HfAg5 (P4/mmm)
functional: GGA-PBEsol
mean atomic volume: 17 Å^3/atom

titanium orthosilicate (#65)
functional: LDA
theoretical minimum direct band gap: 1.057 eV

Ni3AuIn8 (Pm-3m)
functional: r²SCAN
density of states within about 0.4 eV of the Fermi energy: 0.419 states/eV per atom
G_VRH: 30.28 GPa
E_VRH: 81.34 GPa
highest Γ-point phonon frequency of the simulation cell: 191.2 cm⁻¹
Poisson's ratio from the Hill-averaged bulk and shear moduli: 0.343
aggregate compressional wave velocity V_P: 3.825 km/s

LiNbOsPb (F-43m), on the lattice of LiNbOsSn
functional: GGA-PBEsol
remark: without LO-TO splitting
highest phonon wavenumber at q = 0 (without LO–TO splitting): 404 cm⁻¹

Si5C4Ge (I-4)
functional: PET-MAD-S 1.6 (machine-learned potential)
C44: 183.9 GPa
Poisson's ratio from the Hill-averaged bulk and shear moduli: 0.181
estimated Vickers hardness (empirical correlation): 21.75 GPa
aggregate compressional wave velocity V_P: 10.12 km/s
transverse sound velocity v_t of the polycrystalline aggregate: 6.311 km/s
θ_D from elastic constants: 904.6 K

NiPt2Co (#10), +1.2% biaxial strain in the (001) plane
functional: PBEsol+DMFT
largest screened d-shell local moment in the paramagnetic phase: 1.704 Bohr magnetons
maximum instantaneous local moment of a d shell: 1.925 Bohr magnetons
mass enhancement m*/m: 3.987

RbKAs2F8 (C2)
functional: SevenNet-l3i5 (machine-learned potential)
bulk modulus B: 11 GPa

In4BSb5 (Imm2)
functional: r²SCAN
remark: without LO-TO splitting
highest phonon wavenumber at q = 0 (without LO–TO splitting): 523 cm⁻¹

CuCa5 (#123)
functional: PET-OMAD-S (machine-learned potential)
mean atomic volume: 34 Å^3/atom

HfCdCu2Se2Te2 (#42), +1% biaxial strain in the (001) plane, other dimensions held
functional: GLLB-SC
theoretical minimum direct band gap: 1.702 eV

SrMgAuSiGe (C2221)
functional: HSE12+SOC
theoretical energy band gap: 0.0 eV

HfPtS4 (P-3m1), +2% biaxial strain in the (0001) plane, other dimensions held
functional: GGA-PBEsol
theoretical minimum direct band gap: 1.263 eV